DFT results

barium zinc oxysulfide (space group Cmcm, No. 63) | r2SCAN meta-GGA | net moment: 0.00 μB per atom
HfLi₂N₂ (space group P3̄m1, No. 164) | r2SCAN meta-GGA | net moment: 0.00 μB per atom
Mn₂GeSiTe₆ (space group P31m, No. 157) | r2SCAN meta-GGA | net moment: 0.80 μB per atom
Nb₄Co₂O₁₃ (space group P1̄, No. 2) | r2SCAN+U | net moment: 0.00 μB per atom
Rb2Mn3S4 (space group C222) | GGA-PBE | net moment: 0.56 μB per atom
CeTi2Si2C (space group P4/mmm) | r2SCAN meta-GGA | net moment: 0.00 μB per atom
Fe₃O₂Br₅ (space group Imm2, No. 44) | PBE+U | net moment: 0.00 μB per atom
RaTl₂O₄ (space group Fd3̄m, No. 227) | r2SCAN meta-GGA | net moment: 0.00 μB per atom